DFT results

crystal	symmetry	system	functional	remark	result
InGaZnO4 in the amorphous state	-	Zn atom (neighbours O at 1.90, 1.92 and 2.01 Å; nearest metal In at 2.95 Å; 1.65 Å from the defect) with the most spin in its sphere at an O vacancy with one H 3.5 Å away (charge 0; as H on metal; the missing O was bonded to 1 In, 1 Ga and 2 Zn; the metals nearest to the vacant site are Zn at 1.6 Å, Ga at 2.1 Å, Zn at 2.2 Å, Zn at 2.2 Å and Zn at 3.6 Å)	LAK on r²SCAN geometries	not checked against measurements; a learned potential made the glass; the isotropic part lacks core polarization; this form is never the stable one in HSE06	a_iso(⁶⁷Zn) 120 MHz; smallest-magnitude principal value of the ⁶⁷Zn hyperfine tensor 110 MHz; principal ⁶⁷Zn hyperfine coupling constant of intermediate magnitude 114 MHz; ⁶⁷Zn HFC tensor principal value of greatest magnitude 136 MHz
zinc blende Ge0.5Si0.5	-	selenium replacing germanium (Se_{Ge})	r²SCAN with HSE06 band edges	unreliable, as a larger cell changes the relaxation energy greatly	Franck–Condon shift for electron capture at charge +2 0.09 eV
silicon	-	gallium-platinum pair (Ga_{Si}–Pt_{Si}), charge 0, spin 1/2, about Cs symmetry, nucleus: Ga with 3 Si at 2.39 to 2.41 Å and 1 Pt at 2.50 Å, part of the defect, 2.5 Å from the atom with the most spin	r²SCAN on HSE06 geometries	-	net unpaired spin inside the atomic Voronoi polyhedron 0.015 electrons
Mo(110) (clean surface)	-	F atom (bonded to Ti) of intact adsorbed TiF4, θ = 0.89 nm⁻²	r²SCAN ΔSCF on r²SCAN+rVV10 geometries	its lab check passed, but had no case like this	binding energy of the F 1s photoemission line (zero at the Fermi level, calibrated using one measured line) 684.06 eV
Ti2AlC	P63/mmc	Ar migration by the interstitial mechanism, on the way Ar takes a site of Al and pushes that atom out, at the highest saddle for diffusion in three dimensions, Ar next to 3 Ti and 1 C and 3 Al, host C displaced off the lattice sites	r2SCAN	-	Ar Bader charge -0.53 e; Bader atomic volume of argon 15.5 Å^3
aluminum nitride	-	arsenic replacing nitrogen (As_{N}), total spin moment of 2 μB in the +2 charge state and 1 μB in the +1 charge state	r2SCAN	the spin is unsure; such barriers missed their lab check, and real ones can be far lower	hole capture barrier E_b (classical, CCD, initial charge state q = +1) 0.08 eV; Marcus activation energy for hole capture by the defect in charge state +1 0.08 eV
ligand redistribution TiH3F(g) + SiH4(g) → TiH4(g) + SiH3F(g)	-	-	transition-state theory with Eckart tunneling on PW6B95-D3(BJ)//ωB97X-D3(BJ)	not checked against measurements	log10 rate constant (cm3 molecule-1 s-1, 100 °C, high-P limit) -26.5; log10 rate constant (cm3 molecule-1 s-1, 200 °C, high-P limit) -23.0; log10 rate constant (cm3 molecule-1 s-1, 300 °C, high-P limit) -20.9; log10 rate constant (cm3 molecule-1 s-1, 400 °C, high-P limit) -19.5
amorphous In-Ga-O with In:Ga = 3:1	-	In atom (bonded to 5 O; to 6 O without the defect; 2.76 Å from the defect) at interstitial H (charge +1; as a hydroxyl; nearest metals In at 2.7 Å, In at 2.7 Å, In at 2.8 Å, In at 2.9 Å and In at 3.0 Å)	LAK on r²SCAN geometries	such values missed their lab check, which had only other elements; a learned potential made the glass; includes a lasting rearrangement of the glass; the sign means little, as η is near 1	¹¹⁵In C_Q 227 MHz